formula, symmetry, functional, unit-cell parameter a [Å], cell parameter along the c axis [Å], calculated density [g/cm3], mean nearest-neighbor separation [Å]
K2TeCl4I2, "I4/mmm, #139", r²SCAN, 7.469, 11.12, 3.220, 2.897